amorphous Al2O3 with 7.2 OH per 100 Å² of surface, trimethylindium adsorbed on a full inhibitor layer of (dimethylamino)trimethylsilane (bound by SiMe3(NMe2) + H* → SiC3H9* + C2H7N; 2.7 per nm²), less one molecule per cell,, 1.11 nm² cell
functional: r2SCAN+rVV10
remark: not checked against measurements; one patch of a glass that a learned potential made; the slab has a lower form
molecular adsorption energy (negative if bound): -1.32 eV